Computed values

bare (111)-oriented iridium surface, surface Ir atom (bonded to 9 Ir, and to Cl and Si of the adsorbate; 0.1 Å above the adsorbate-free surface's top heavy atom) beside intact adsorbed SiCl2, adsorbed at an areal density of 0.98/nm² | r2SCAN ΔSCF on r2SCAN+rVV10 geometries (remark: its lab check passed, but had no case like this; at best metastable, as a reacted form is lower) | Ir 4f7/2 core-level binding energy (CLBE, Fermi-level reference, aligned to one measured peak) 60.51 eV | Ir 4f7/2 core-level shift with respect to the substrate line -0.30 eV | Ir 4f7/2 BE shift from the substrate line (initial-state part only) -0.30 eV | final-state (screening) contribution to the Ir 4f7/2 binding energy shift from the substrate line 0.00 eV